First-principles data

Task: estimate the SevenNet-l3i5 (machine-learned potential) result for P substituting for O (4-fold site) in orthorhombic LaTiO3 in Pnma (1 in 24).
Answer: ΔE_sub 4.52 eV

Q: What does GGA-PBEsol give for a neutral Ta antisite on the Nb site in rhombohedral ordered Ta0.5Nb0.5C in R-3m (vs. pure elements, 32 atoms/cell)?
A: The ΔEf is -0.07 eV.

Q: What does HSE06+D3(BJ) give for Sn substituting for In in In2Bi2Te5 in P-3m1 (1 in 8) (remark: doubtful)?
A: The density of states within about 0.4 eV of the Fermi energy is 0.296 states/eV per atom.

Task: estimate the GGA-PBEsol result for Bi substituting for Ca (site 3 of 3) in Ca5ZnO6 in C2/m (1 in 20).
Answer: ΔE_sub 6.16 eV

Q: What does rVV10 give for a 2D slab of monoclinic ScTl5S4 (scandium thallium sulfide) in C2/m (2 monolayers) (remark: doubtful: the cells may differ in a second way, such as a distortion that only some of them made, so their differences needn't come from the stated change)?
A: The hole eff. mass (directional harmonic avg.) is 0.376 mₑ.

Q: What does GGA-PBEsol give for a Ru atom occupying an Os lattice site in tetragonal CsRb2OsO4 (cesium rubidium osmium oxide) in I-4m2 (1/4 substitution)?
A: The ΔE_sub is 0.84 eV.

Q: What does WC give for orthorhombic BaAg5Zn2 intermetallic in Immm?
A: The density of states within about 0.2 eV of the Fermi energy is 0.421 states/eV per atom.

Q: What does HSE give for Sb substituting for P in BaSiP2O8 in C2/m (1 in 8)?
A: The length of lattice vector a is 7.982 Å, the length of lattice vector b is 5.033 Å, the c-axis lattice parameter is 7.708 Å, the ⟨d⟩ from the doped site to its 4 NNs is 1.838 Å and the volume change per atom is 2.088 %.